First-principles data

1. Cd(VO)2(PO4)2 in Fdd2: r2SCAN+U K/μ 1.81, longitudinal elastic wave velocity (v_l) 7.19 km s⁻¹, shear sound velocity 4.05 km s⁻¹, mean sound speed 4.51 km s⁻¹, T_D 605 K, minimum lattice thermal conductivity 1.7 W/m·K
2. AuScSnS3 in Cmcm: r2SCAN meta-GGA K/μ 1.95, longitudinal elastic wave velocity (v_l) 4.05 km s⁻¹, shear sound velocity 2.24 km s⁻¹, mean sound speed 2.49 km s⁻¹, T_D 263 K, minimum lattice thermal conductivity 0.60 W/m·K
3. KIrCl6 in F-43m: r2SCAN+rVV10 K/μ 3.07, longitudinal elastic wave velocity (v_l) 2.68 km s⁻¹, shear sound velocity 1.28 km s⁻¹, mean sound speed 1.44 km s⁻¹, T_D 143 K, minimum lattice thermal conductivity 0.32 W/m·K
4. intermetallic Ce2Ir7 in R-3m: r2SCAN meta-GGA (remark: metallic, and in good metals electrons carry most of the heat) K/μ 2.74, longitudinal elastic wave velocity (v_l) 4.53 km s⁻¹, shear sound velocity 2.24 km s⁻¹, mean sound speed 2.52 km s⁻¹, T_D 288 K, minimum lattice thermal conductivity 0.74 W/m·K